Q: What does PET-OMat-S (machine-learned potential) give for the neutral Se vacancy (VSe) (site 2 of 3) in W4S5Se3 (No. 156) (36-atom supercell, referenced to the pure elements) (remark: doubtful: it includes the strain energy of another functional's geometry)?
A: The E_form is 2.40 eV.

Task: estimate the PET-OMAD-S (machine-learned potential) result for neutral N on the Zn site (NZn) in ZnMg3N (No. 166) (40-atom supercell, referenced to the pure elements).
Answer: E_form -0.38 eV

Task: estimate the LDA result for the neutral vacancy (VSe) in trigonal selenium (No. 154) (27-atom supercell, referenced to the pure elements) (remark: doubtful: it includes the strain energy of another functional's geometry).
Answer: E_form 1.38 eV

Task: estimate the PBEsol result for the neutral As vacancy (VAs) in barium manganese arsenide (No. 139) (25-atom supercell, referenced to the pure elements).
Answer: E_form 3.38 eV